Q: What does rev-vdW-DF2 give for Ni substituting for one Al atom in the top layer of Al/Ir-terminated IrAl(110) (remark: this method missed its lab check on pure metals)?
A: The formation energy of substitutional Ni with respect to elemental solid Al and ferromagnetic bulk Ni is 2.47 eV and the segregation energy relative to the equivalent site 4.4 Å below the surface (negative if this site is favored) is 0.15 eV.

Task: estimate the r²SCAN+rVV10 on rescaled rev-vdW-DF2 geometries result for Ni in place of one Si atom 3.2 Å below the Si-terminated Mo3Si(110) surface (remark: the same calculation in rev-vdW-DF2 missed its lab check on pure metals).
Answer: formation energy of substitutional Ni with respect to elemental solid Si and ferromagnetic bulk Ni 1.24 eV

Task: estimate the r²SCAN+rVV10 on rescaled rev-vdW-DF2 geometries result for molybdenum incorporated at one lattice site of the aluminum plane that terminates the (001) surface of theta-phase CuAl2 (Mo moves off-site on relaxation) (remark: the same calculation in rev-vdW-DF2 missed its lab check on pure metals; run without spin, though it may be magnetic).
Answer: Mo_Al defect formation energy with chemical potentials from solid Mo and solid Al 1.13 eV and segregation energy relative to the equivalent site 4.7 Å below the surface (negative if this site is favored) 0.49 eV

Task: estimate the BEEF-vdW on rescaled rev-vdW-DF2 geometries result for one Sb atom filling a single Ni vacancy 1.7 Å beneath the Ni/Si-terminated (111) facet of NiSi (shortest axis b, longest axis c, antimony relaxes out of the lattice site) (remark: the same calculation in rev-vdW-DF2 missed its lab check on pure metals; a host atom moved far off its site; metastable, as the impurity lies over 1 eV lower away from the site).
Answer: substitution energy ΔE_sub (Sb source: SbH3 gas minus 3/2 H2, Ni sink: bulk ferromagnetic Ni) 1.47 eV

Task: estimate the rev-vdW-DF2 result for C substituting for one Al atom at a depth of 4.0 Å in Al-terminated Al3Ta(110) (C moves off-site on relaxation) (remark: this method missed its lab check on pure metals).
Answer: C-on-Al formation energy E_form (chemical potentials: gas-phase CH4 − 2 H2 for C, elemental solid for Al) 3.10 eV

Task: estimate the r²SCAN+rVV10 on rescaled rev-vdW-DF2 geometries result for a single Sn dopant replacing a host atom 4.6 Å under the Nb(110) surface (remark: the same calculation in rev-vdW-DF2 missed its lab check on pure metals).
Answer: energy to substitute tin for niobium, with solid α-tin and solid niobium as reservoirs -0.95 eV

Task: estimate the r²SCAN+rVV10 on rescaled rev-vdW-DF2 geometries result for C in place of one Zr atom 4.3 Å below the Si-terminated ZrSi2(021) surface (axes c < a < b, C relaxes off the site) (remark: the same calculation in rev-vdW-DF2 missed its lab check on pure metals).
Answer: C-on-Zr formation energy E_form (chemical potentials: gas-phase CH4 − 2 H2 for C, elemental solid for Zr) 6.40 eV and segregation energy relative to the equivalent site 4.6 Å below the surface (negative if this site is favored) -0.46 eV

Task: estimate the BEEF-vdW on rescaled rev-vdW-DF2 geometries result for a single Zn-for-Ni substitution 4.2 Å under the mixed Al–Ni termination of NiAl(110) (remark: the same calculation in rev-vdW-DF2 missed its lab check on pure metals).
Answer: substitution energy of Zn for Ni relative to solid Zn and ferromagnetic bulk Ni 1.55 eV

Task: estimate the RPBE on r²SCAN geometries result for Ir on W's site in amorphous WSi2 (mean over sites) (remark: not checked against measurements; a learned potential made the glass).
Answer: substitutional formation energy referenced to bulk Ir and bulk W -0.65 eV

Q: What does rev-vdW-DF2 give for the I_W defect 3.1 Å beneath the Si-terminated surface of tetragonal WSi2(112) (remark: this method missed its lab check on pure metals; metastable, as a structure with a displaced host atom lies over 1 eV lower)?
A: The I_W defect formation energy with chemical potentials fixed by gas-phase HI minus ½ H2 for I and the elemental solid for W is 5.73 eV.

Task: estimate the rev-vdW-DF2 result for Al-terminated Al3Ti(110) with one Al atom in the surface plane replaced by In (remark: this method missed its lab check on pure metals).
Answer: In-on-Al defect formation energy E_f (chemical potentials: gas-phase InH3 − 3/2 H2 for In, elemental solid for Al) -2.11 eV and segregation energy relative to the equivalent site 5.4 Å below the surface (negative if this site is favored) -0.75 eV

Task: estimate the r²SCAN+rVV10 on rescaled rev-vdW-DF2 geometries result for Pt_Ni in δ-Ni2Si(100) (Ni-terminated, 0.7 Å below the surface) (cell edges b₀ < a₀ < c₀) (remark: the same calculation in rev-vdW-DF2 missed its lab check on pure metals; the clean slab may be magnetic).
Answer: substitution energy of Pt for Ni relative to solid Pt and ferromagnetic bulk Ni -0.50 eV

Task: estimate the RPBE on rescaled rev-vdW-DF2 geometries result for a single Pt dopant replacing a host atom 4.5 Å under the Pd(111) surface (remark: the same calculation in rev-vdW-DF2 missed its lab check on pure metals).
Answer: Pt_Pd defect formation energy with chemical potentials from solid Pt and solid Pd -0.08 eV

Task: estimate the RPBE on rescaled rev-vdW-DF2 geometries result for the Ge_Ta defect 0.8 Å beneath the Si-terminated (10-12) surface of TaSi2 (Ge moves off-site on relaxation) (remark: the same calculation in rev-vdW-DF2 missed its lab check on pure metals; a host atom moved far off its site).
Answer: Ge_Ta defect formation energy with chemical potentials from solid Ge and solid Ta 2.08 eV and segregation energy relative to the equivalent site 4.2 Å below the surface (negative if this site is favored) -2.22 eV

Task: estimate the rev-vdW-DF2 result for a single In dopant replacing a host atom 1.8 Å under the Cu(100) surface (remark: this method missed its lab check on pure metals).
Answer: In-on-Cu defect formation energy E_f (chemical potentials: gas-phase InH3 − 3/2 H2 for In, elemental solid for Cu) -1.62 eV and segregation energy relative to the equivalent site 5.4 Å below the surface (negative if this site is favored) 0.13 eV

Task: estimate the BEEF-vdW on rescaled rev-vdW-DF2 geometries result for F in place of one Si atom in the top plane of the Si-terminated C54-TiSi2(111) surface (axes a < b < c, F relaxes off the site) (remark: the same calculation in rev-vdW-DF2 missed its lab check on pure metals; the clean surface is partly reconstructed).
Answer: F_Si defect formation energy with chemical potentials fixed by gas-phase HF minus ½ H2 for F and the elemental solid for Si -0.91 eV and segregation energy relative to the equivalent site 4.4 Å below the surface (negative if this site is favored) -3.00 eV

Task: estimate the rev-vdW-DF2 result for the Ag_Ir defect 0.6 Å beneath the Si-terminated (011) surface of IrSi (cell edges b₀ < a₀ < c₀) (remark: this method missed its lab check on pure metals).
Answer: Ag_Ir defect formation energy with chemical potentials from solid Ag and solid Ir 0.85 eV and segregation energy relative to the equivalent site 3.5 Å below the surface (negative if this site is favored) -0.43 eV

Task: estimate the DFT-r2SCAN result for substitutional gallium on an tantalum site in a-Ta4N5 (averaged over sites) (remark: not checked against measurements; a learned potential made the glass).
Answer: substitutional formation energy referenced to bulk Ga and bulk Ta 1.85 eV

Task: estimate the rev-vdW-DF2 result for W in place of one Si atom 2.7 Å below the Si-terminated hexagonal MoSi2(10-11) surface (remark: this method missed its lab check on pure metals).
Answer: W_Si defect formation energy with chemical potentials from solid W and solid Si 1.97 eV and segregation energy relative to the equivalent site 4.5 Å below the surface (negative if this site is favored) -0.49 eV

Q: What does BEEF-vdW on rescaled rev-vdW-DF2 geometries give for a single Ru-for-Ti substitution 0.2 Å under the mixed Si–Ti termination of Ti5Si3(0001) (remark: the same calculation in rev-vdW-DF2 missed its lab check on pure metals)?
A: The Ru_Ti defect formation energy with chemical potentials from solid Ru and solid Ti is -0.13 eV and the segregation energy relative to the equivalent site 5.1 Å below the surface (negative if this site is favored) is -0.72 eV.

Task: estimate the r²SCAN+rVV10 on rescaled rev-vdW-DF2 geometries result for Si-terminated NbSi2(10-12) with one Si atom in the surface plane replaced by B (B moves off-site on relaxation) (remark: the same calculation in rev-vdW-DF2 missed its lab check on pure metals).
Answer: B-on-Si defect formation energy E_f (chemical potentials: gas-phase BH3 − 3/2 H2 for B, elemental solid for Si) 0.17 eV and segregation energy relative to the equivalent site 4.1 Å below the surface (negative if this site is favored) -0.57 eV

Task: estimate the BEEF-vdW on rescaled rev-vdW-DF2 geometries result for Si in place of one N atom 2.4 Å below the N-terminated ε-TaN(10-11) surface (remark: the same calculation in rev-vdW-DF2 missed its lab check on pure metals).
Answer: substitution energy (Si taken from solid Si, N returned to gaseous NH3 minus 3/2 H2) 4.86 eV and segregation energy relative to the equivalent site 4.8 Å below the surface (negative if this site is favored) -0.45 eV

Q: What does BEEF-vdW on rescaled rev-vdW-DF2 geometries give for Ta in place of one W atom in the top plane of the W(110) surface (remark: the same calculation in rev-vdW-DF2 missed its lab check on pure metals)?
A: The Ta_W defect formation energy with chemical potentials from solid Ta and solid W is -0.63 eV and the segregation energy relative to the equivalent site 4.4 Å below the surface (negative if this site is favored) is -0.14 eV.

Task: estimate the BEEF-vdW on rescaled rev-vdW-DF2 geometries result for a single Zn_Mo defect on a site 2.3 Å under the stepped (321) surface of Mo (remark: the same calculation in rev-vdW-DF2 missed its lab check on pure metals).
Answer: Zn_Mo defect formation energy with chemical potentials from solid Zn and solid Mo 0.66 eV and segregation energy relative to the equivalent site 4.0 Å below the surface (negative if this site is favored) 0.11 eV